We ran DFT-PBE on B2 CoTi and found that its mean atomic volume is 13.2 Å^3/atom.
When a 2D sheet of GeBi2STe3 (+4.5% uniaxial strain in its plane, at right angles to a shortest lattice vector) is calculated with DFT-HSE06 (remark: doubtful: the step to a band edge, which was taken from another method's bands, may not hold here), the calculated direct gap E_g,dir is 0.435 eV.
We ran MACE-MPA-0 (machine-learned potential) on Pt3Se2Te4 (#12) (C2/m order with 50% unlike pairs) (remark: doubtful: it includes the strain energy of another functional's geometry) and found that its relative energy E_rel (reference: Cm ordering) is -1.626 meV/atom.
When GaAl5P5Sb (Cm) is calculated with DFT-PBE, the ΔE_f is -0.49 eV atom⁻¹.